Simulation summary

We ran optB86b-vdW on r2SCAN geometries on Mn migration by the vacancy mechanism in TaB2 (P6/mmm) (on Ta's site, paired with a vacancy of Ta) and found that its m_Mn at the TS is 1.37 μ_B.
We ran PBEsol ΔSCF on r2SCAN+rVV10 geometries on a surface Zr atom (bonded to 6 O, and to N of the adsorbate; 1.1 Å below the adsorbate-free surface's top heavy atom) beside the adsorbed product of the step O-H* + Ta(NMe2)5 → O-Ta(NMe2)4* + HNMe2 on monoclinic ZrO₂(001) hydroxylated to 7.5 bridged OH groups/nm² (adsorbed at a surface density of 0.93 × 10¹⁴ per cm²) (remark: its lab check passed, but had no case like this; the product may have lower forms; less sure for a transition metal in a compound) and found that its binding energy offset of the zirconium 3d5/2 photoemission peak from the substrate's own peak is -0.02 eV.
We ran LAK with a full core hole on r2SCAN geometries on an O atom (neighbours Ga at 1.84 Å (which has 4 O), Zn at 2.14 Å (6 O), In at 2.27 Å (5 O), In at 2.31 Å (6 O); 3.29 Å from the defect) at an O vacancy (charge +2; the missing O was bonded to 2 In, 1 Ga and 1 Zn; nearest metals Zn at 2.5 Å, In at 2.8 Å, Ga at 2.8 Å, In at 3.3 Å and In at 3.5 Å) in In-Ga-Zn oxide (amorphous, 3:2:1 metal atomic ratio) (broadening of 1 eV, energy axis shifted so the ZnO peak matches experiment) (remark: such values missed their lab check; a learned potential made the glass; includes a lasting rearrangement of the glass) and found that its O K-edge absorption onset at a cross section of 0.25 Mb is 531.14 eV, its O K-edge absorption centroid position in the 528–548 eV window is 538.57 eV, its E_peak (O K-edge XAS, peak 1 of 3) is 532.5 eV, its energy position of oxygen K-edge XANES peak 2 of 3 is 537.7 eV and its O K-edge photoabsorption peak location (no. 3 of 3) is 540.3 eV.
We ran HSE06 on C in an interstitial position in gallium monoarsenide (overall spin moment 2 μB when the defect charge is 0, 1 μB when it is -1) (remark: the spin is unsure) and found that its (1-/0) acceptor level above the valence band is 1.02 eV and its (1-/0) acceptor level below the conduction band is 0.33 eV.
When a Si vacancy near the interface of Al2O3 on 4H-SiC(0001) (0.8 Å into the 4H-SiC from interface 1, the Si face, (0001), of 4H-SiC against Al2O3, at a site bonded to 3 C + 1 O, Fermi level at the VBM of 4H-SiC, against Si) is calculated with r²SCAN (remark: one site in one model; includes a wider rearrangement of the stack; a broken-symmetry spin state; not checked against measurements), the E_form(q = -1) is 8.89 eV.
When Si-site B complexed with H in the vicinity of the Si(001)–Si₃N₄ interface (at a depth of 9.3 Å in the Si from interface 1) is calculated with HISS (remark: one site in one model; shallow levels aren't counted), the defect charge stable across the Si bandgap is 0.00 e.
We ran ωB97X-D3(BJ) on the reactant complex of the gas-phase protolysis MoCp2Cl2 + CH3OH → Mo(CH3O)CpCl2 + CpH (calculated as a singlet) and found that its d(Mo–C) for the bond broken by the reaction is 2.25 Å, its molybdenum-carbon bond order from Mayer analysis for the bond that the reaction breaks is 2.58, its d(H–O) for the bond broken by the reaction is 0.98 Å, its hydrogen-oxygen bond order from Mayer analysis for the bond that the reaction breaks is 0.91, its r(Mo–O) for the bond made in the reaction is 3.80 Å and its Mayer bond order of the new Mo–O bond made by the reaction is 0.00.
When the activated complex through which SiH(CH₂CH₃)₂(CH₃) and Zn(C₂H₅)₂ exchange ligands in the gas phase to form SiH(CH₂CH₃)₃ and Zn(C₂H₅)(CH₃) (via the spin-singlet route) is calculated with ωB97X-D3(BJ), the abs(ν_imag) is 254 cm-1, the Si–Zn distance for the extra bond between the two reactants is 2.43 Å, the Si-Zn Mayer bond order (extra bond between the reactants) is 0.26 and the Hirshfeld fragment charge (first reactant) is -0.14 e.
When an O atom (bonded to 2 In and 1 Ga; 3.08 Å from the defect) at an O vacancy holding one H (charge -1; as H on metal; the missing O was bonded to 1 In and 2 Ga; nearest metals Ga at 1.6 Å, Ga at 1.6 Å, In at 2.3 Å, In at 3.4 Å and Ga at 3.6 Å) in amorphous indium gallium oxide with an atomic In:Ga ratio of 1:1 is calculated with HSE06 on r2SCAN geometries (remark: such values missed their lab check; a learned potential made the glass; metals trap two of the electrons, and in HSE06 such forms are almost never as stable as charge +1), the C_Q(¹⁷O) is 5.38 MHz.
We ran r2SCAN+rVV10//rev-vdW-DF2 on the reaction MoO2(acac)2* → MoO2(acac)* + acac* on Mo(110) precovered with 4.6 NH per nm² (1.75 nm² cell, acac: acetylacetonate) (remark: the same calculation in rev-vdW-DF2 missed its lab check on clean surfaces' barriers; only an estimate, as no saddle converged) and found that its forward activation barrier from the adsorbed reactant is 1.69 eV, its E_a,app (from the gas-phase reactant) is -4.46 eV and its change in apparent activation energy relative to the clean surface, both measured from the gas phase is 2.12 eV.
We ran HSE06 on an O vacancy in amorphous In-Sb oxide (In:Sb = 5:1) (Fermi level at the conduction band minimum, against ½O2) (remark: a learned potential made the glass; not checked against measurements) and found that its site-to-site variation (standard deviation) of ΔH_f for the defect with charge +2 is 0.65 eV.
When a C atom (bonded to 3 H and N; one of 4 alike) of intact adsorbed Mo(NtBu)2(NMe2)2 on F/a-SiO₂ at 4.1 F atoms nm⁻² (adsorbed at a surface density of 0.69 × 10¹⁴ per cm²) is calculated with r2SCAN ΔSCF on r2SCAN+rVV10 geometries (remark: its lab check passed, but had no case like this; one small patch, and a learned potential made the glass; the surface is metastable, as it has a lower form), the C 1s binding energy (referenced to the vacuum level of the adsorbate-free surface, calibrated to one measured line) is 291.27 eV.